DFT results

DFT (PBEsol) gives HfGe2Si3N8 [Cc] (remark: doubtful) a harmonic average of the effective mass of holes over crystal directions of 1.736 m₀.
r2SCAN+rVV10 predicts that Nb3Ru2Mo2 [R-3m] has a density of states within about 0.2 eV of the Fermi energy of 0.865 states/eV per atom.
MS-PBEl gives V2Se3 [R-3] a density of states within about 0.2 eV of the Fermi energy of 0.770 states/eV per atom, a spin polarisation in the vicinity of the Fermi level of 67.98 % and a largest on-site spin moment of 2.076 μ_B.
RPA@r2SCAN predicts that PbCdLi2O4 [Cmmm] has an energy per atom referenced to the P2/m atomic arrangement of 9.978 meV/atom.
DFT (PBEsol) predicts that FeMoTa2 [Fm-3m] has a density of states within about 0.2 eV of the Fermi energy of 0.511 states/eV per atom, a mean Fermi velocity ⟨v_F⟩ of 2.940 10⁵ m/s, a G_VRH of 112.4 GPa, a Hill-averaged Young's modulus of 293.1 GPa, an elastic stiffness coefficient c11 of 458.3 GPa and an elastic stiffness coefficient c12 of 144.3 GPa.
BEEF-vdW predicts that PtSnNbSe6 [R3] (cell parameters taken from NbSnPtS6) has a density of states within about 0.2 eV of the Fermi energy of 0.480 states/eV per atom.
optB88-vdW gives Cu5AgSe [P4/mmm] (remark: doubtful: it includes the strain energy of another functional's geometry) a ΔH_f of 0.08 eV per atom.
MEAM (force field) predicts that Ni7Co2Mn3 [Pmmm] (-1.5% [100] uniaxial strain) has an average volume per atom of 11.2 Å³/atom.